Calculated properties

PBEsol gives TiWGe2Si2 (F222) a unit-cell edge length a of 4.730 Å, a unit-cell edge length b of 8.358 Å, a length of lattice vector c of 8.697 Å, a ρ of 8.367 g cm⁻³, an average nearest-neighbor distance ⟨dNN⟩ of 2.554 Å and a minimum distance between any two atoms of 2.534 Å.
r²SCAN gives PtNiAl2 (I4/mmm) a unit-cell edge length a of 4.142 Å and a length of lattice vector c of 12.33 Å.
PBEsol gives Ga_{Ge} in ordered Ge0.5Si0.5O2 (Cmmm) (1 in 4) a unit-cell edge length a of 6.070 Å, a unit-cell edge length b of 6.182 Å, a length of lattice vector c of 2.791 Å, an avg. dopant–NN distance (6 neighbors) of 1.934 Å and a change in average atomic volume of 1.209 %.
PBEsol gives Pb_{In} in ordered In0.5Al0.5As0.5Sb0.5 (P3m1) (1 in 9) a unit-cell edge length a of 4.345 Å, a length of lattice vector c of 7.100 Å, an avg. dopant–NN distance (4 neighbors) of 2.823 Å and a change in average atomic volume of 1.025 %.
PBEsol gives N_{C} (site 1 of 2) in Si2CGe (Cm) (25% N) a unit-cell edge length a of 11.17 Å, a unit-cell edge length b of 3.788 Å, a length of lattice vector c of 6.011 Å, an avg. dopant–NN distance (4 neighbors) of 2.110 Å and a change in average atomic volume of 5.311 %.
r²SCAN gives La2CoIn8 (P4/mmm) a unit-cell edge length a of 4.679 Å and a length of lattice vector c of 12.45 Å.
PBE predicts that N substituting for C (site 2 of 2) in HfC (P63mc) (1 in 16) has a unit-cell edge length a of 3.657 Å, a length of lattice vector c of 10.82 Å, an avg. dopant–NN distance (4 neighbors) of 2.166 Å and a change in average atomic volume of -0.727 %.
PBEsol gives NiCuAl3 (P3m1) a unit-cell edge length a of 4.068 Å, a length of lattice vector c of 4.891 Å, a ρ of 4.814 g cm⁻³, an average nearest-neighbor distance ⟨dNN⟩ of 2.429 Å and a minimum distance between any two atoms of 2.409 Å.
PBEsol gives Nb_{Hf} (6-fold site) in Hf2Zr2N3 (R3m) (1 in 8) a unit-cell edge length a of 3.176 Å, a length of lattice vector c of 31.56 Å, an avg. dopant–NN distance (6 neighbors) of 2.274 Å and a change in average atomic volume of -0.651 %.
PBEsol gives Co_{Fe} in FeCu4Al5 (P4/mmm) (1 in 4) a unit-cell edge length a of 2.890 Å, a length of lattice vector c of 15.03 Å, an avg. dopant–NN distance (8 neighbors) of 2.448 Å and a change in average atomic volume of -0.047 %.
PBEsol predicts that Se_{Br} in orthorhombic CaBr2 (1 in 16) has a unit-cell edge length a of 6.459 Å, a unit-cell edge length b of 6.856 Å, a length of lattice vector c of 4.300 Å, an avg. dopant–NN distance (3 neighbors) of 2.903 Å and a change in average atomic volume of -0.671 %.
PBEsol predicts that hexagonal CdTe has a unit-cell edge length a of 4.585 Å, a length of lattice vector c of 7.520 Å, a ρ of 5.821 g cm⁻³, an average nearest-neighbor distance ⟨dNN⟩ of 2.811 Å and a Te–neighbour distance averaged over the 4 closest atoms of 2.812 Å. In the lab, it shows a = 4.57, c = 7.47 Å (wurtzite, 298 K) and a density of 5.9 g/cm³ (wurtzite, 300 K).